DFT results

According to PBEsol+D3, GaBP$_{2}$ (space group R3m, rhombohedral) has a volume of 15.7 Å³ per atom.